With PBEsol at r²SCAN's lattice, we obtain for fluorine at an interstitial site (F_i) in wurtzite gallium(III) nitride in P63mc, No. 186 (charge -1, C3v symmetry) (remark: further local modes may be missing) a ⟨d(F–Ga)⟩ over 3 Ga neighbors of the defect F of 1.990 Å. With ωB97M-V//ωB97X-D3(BJ), we obtain for the gas-phase dissociation MoCpBr2⁺ → MoBr2⁺ + Cp (remark: not checked against measurements) a D(0 K) of 5.05 eV. With r²SCAN on HSE06 geometries, we obtain for nitrogen replacing oxygen (N_O) in corundum (aluminium oxide) (charge 0, spin 1/2, about C2 symmetry, nucleus: Al with 5 O at 1.84 to 2.02 Å and 1 N at 2.02 Å, 2.02 Å from the atom with the most spin, mean of 2 alike) (remark: the isotropic part lacks core polarization) an isotropic hyperfine parameter a for ²⁷Al of 4.09 MHz and a ²⁷Al anisotropic hyperfine constant b (A∥ = a + 2b) of 3.49 MHz. With r²SCAN-D4//ωB97X-D3(BJ), we obtain for the gas-phase dissociative ionization e⁻ + SrCp → Sr⁺ + Cp + 2 e⁻ (remark: not checked against measurements) a minimum energy thermochemically required for the reaction at 0 K of 8.63 eV.